Task: estimate the HISS result for a SrCuSF(100) slab (P4/nmm) (9.7 Å thick film).
Answer: electron affinity 1.7 eV

Task: estimate the HSE06 result for a (101) film of Ti₄SiBi₂ (approximately 9 Å thick, indexed in the ordered unit cell, with Zr on the outermost Ti sites).
Answer: density of electronic states g(E) within roughly 0.2 eV on either side of the Fermi level 0.640 states/eV per atom

Task: estimate the PET-OMat-S (machine-learned potential) result for a neutral Li interstitial in Zn7Se5Te2 (R3m) (42-atom cell, from the pure elements).
Answer: defect formation energy -0.2 eV

Q: What does PBEsol give for a (110) film of BeGeN2 (about 7 Å thick (on the ordered crystal's own axes))?
A: The cell length a is 5.904 Å, the b-axis length is 8.432 Å, the mean NN distance is 1.726 Å and the z_max − z_min of the atomic positions is 5.960 Å.

Task: estimate the PBEsol result for the (11-20) surface of CdHgS2 (P3m1) (4.1 Å film).
Answer: electron affinity 4.0 eV

Task: estimate the HSE06 result for the point defect As(N) (site 2 of 5) in Sc₃Ga₃Al₂N₈ (C2/m) (1 out of 24).
Answer: theoretical max. energy gap near E_F 2.553 eV and theoretical gap between the highest occupied and lowest unoccupied levels 2.553 eV

Q: What does r2SCAN give for a (001) film of MnO₂ (ca. 10 Å thick) (remark: not the ground state)?
A: The magnetic moment per atom is 1.0 μ_B/atom.

Q: What does HSEsol give for Sc₃Zn₂In (P4/mmm)?
A: The density of electronic states g(E) within roughly 0.2 eV on either side of the Fermi level is 0.453 states/eV per atom.